DFT results

Q: What does r2SCAN give for S in place of Si at the interface of β-Si3N4 on Si(111) (1.95×10¹⁴ per cm²) (remark: another sort of site lies lower; a lone dopant may differ; an idealized interface; this method failed its lab check)?
A: The substitutional impurity energy on the Si site in bulk β-Si3N4, relative to the main interface site is 7.85 eV and the substitutional impurity energy on the N site in bulk β-Si3N4, relative to the main interface site is 3.08 eV.

Q: What does r2SCAN give for Si→Ga substitution at the NiSi(001)/Si(001) junction interface (sheet concentration of 1.12×10¹⁴ atoms/cm²) (remark: the contact is strongly strained; an idealized interface; this method failed its lab check)?
A: The total energy with the impurity replacing Si in the interior of Si minus that with it at the main interface site is 1.00 eV, the ΔE (substituting for Si in Si atomic layer 7, with respect to the main interfacial site) is 0.94 eV, the energy change on moving the impurity from the main interface site to a substitutional site in the third atomic layer of Si is 0.60 eV, the energy on the substitutional site in the first atomic layer of Si relative to the main interface site is 0.19 eV, the dopant energy on the Si lattice site in the second NiSi atomic layer from the interface, relative to the primary interface site is 0.00 eV and the ΔE (substituting for Si in bulk NiSi, relative to the main interface site) is 0.33 eV.